{"formula": "HgCd2ZnSb4", "sg": "P21", "case": "temperature: 600, bands: hse06, carriers: holes, doping: 19", "xc": "AMSET without the carriers' screening of phonons (r2SCAN's bands fitted to HSE06's, with spin-orbit coupling)", "p-type carrier mobility at 600 K computed with AMSET [cm²/Vs]": 155, "μh (AMSET, 600 K, second-best axis) [cm²/Vs]": 126, "relative contribution of polar optical phonons to hole scattering in the pure crystal at 600 K [%]": 95, "polar optical phonon scattering rate of holes in the pure crystal at 600 K [per ps]": 39.6, "μp from AMSET at 600 K and 10¹⁹ holes/cm³ [cm²/Vs]": 139, "AMSET electrical conductivity at 600 K for a hole concentration of 10¹⁹ cm⁻³ [S/cm]": 231}
{"formula": "Zn3BeS4", "sg": "P-43m", "case": "(110) surface", "xc": "r2SCAN meta-GGA", "specific surface energy [J m⁻²]": 0.56}
{"formula": "Mg3B4O", "sg": "R-3m", "xc": "r2SCAN meta-GGA", "α²F-weighted log-average phonon energy from r2SCAN [meV]": 60.9, "defect-free London length λL with the r2SCAN functional [nm]": 53, "coherence length ξ of the defect-free superconductor calculated with the r2SCAN functional [nm]": 31, "relative spread of the superconducting gap Δk across the Fermi surface in r2SCAN [%]": 151, "λep⟨(ħω)²⟩ with the r²SCAN functional [meV²]": 3110}
{"formula": "Zn2GeSe4", "sg": "I-42m", "case": "temperature: 300", "xc": "r2SCAN meta-GGA", "max. principal κL (300 K, BTE, r2SCAN) [W m⁻¹ K⁻¹]": 9.58, "directionally averaged lattice thermal conductivity κl at 300 K for a monoisotopic composition (Peierls–Boltzmann equation, r2SCAN) [W m⁻¹ K⁻¹]": 7.15, "four-phonon contribution to the total scattering rate of heat-carrying phonons at 300 K (BTE, r2SCAN) [%]": 9.0, "cutoff MFP giving half of the total lattice thermal conductivity at 300 K by the BTE with the r2SCAN meta-GGA [nm]": 91.3, "BTE-calculated LTC along the a axis at 300 K using r2SCAN [W m⁻¹ K⁻¹]": 5.64, "b-axis lattice thermal conductivity at 300 K from the Boltzmann transport equation with r2SCAN [W m⁻¹ K⁻¹]": 5.64}